First-principles data

formula  space group  system  functional  result
As1 O4 Sc1  P2₁/c  -  HSE12  calculated bandgap 4.3 eV
ordered In₂S₂Te₀.₅Se₀.₅  Imm2  +3% shear strain between [010] and [001]  r²SCAN+D3(BJ)  calculated bandgap 1.9 eV
Hf3As4  I-43d  -  PET-OMat-S (machine-learned potential)  shear modulus (VRH average) 50.34 GPa; Hill-averaged Young's modulus 132.5 GPa; second-order elastic constant C11 198.8 GPa; second-order elastic constant C12 80.77 GPa; second-order elastic constant C44 45.26 GPa; isotropic Poisson ratio (VRH) 0.316
ordered SnSe₀.₂₅S₀.₇₅  Cm  -  r²SCAN+rVV10  volume 25 A^3/atom
Cr1 O8 Sn2 Ti1  Immm  -  SOGGA  volume 11 A^3/atom
HfVSe4  P2/m  -  rVV10  softest optical mode frequency at q = 0 (negative if unstable) 75.70 cm-1
Ba2 Cl2 Si1 Sr1  Immm  -  DFT (LDA)  volume 31 A^3/atom
Hf2ZrS4Te2  P3m1  at 4 GPa  HSE06+D3(BJ)  density of states N(E) averaged over approximately EF ± 0.2 eV 0.184 states/eV per atom